## chromium silicon tritelluride (CrSiTe3) [R-3, rhombohedral], ultrathin sheet, layer count 2
rev-vdW-DF2 results
hole conductivity effective mass (directional harmonic mean): 0.304 m0
largest on-site spin moment: 3.023 μ_B

## Sn2S3Se [Pm], sheet, 2 layers
PBE+D3(BJ) results
hole conductivity effective mass (directional harmonic mean): 0.468 m0

## Mg2Cd3ZnO6 [C2/m, monoclinic]
revPBE results
remark: doubtful
hole conductivity effective mass (directional harmonic mean): 0.953 m0

## Li4BrCl3 [Pm-3m]
DFT-r2SCAN results
hole conductivity effective mass (directional harmonic mean): 1.103 m0
Hill shear modulus: 22.81 GPa
Young's modulus E in the Hill approximation: 55.76 GPa
alloy formation enthalpy from the Fm-3m parent compounds LiCl and LiBr: 12.44 meV per atom
Hill-averaged Poisson ratio: 0.223
longitudinal wave speed c_L in a polycrystal: 5.060 km/s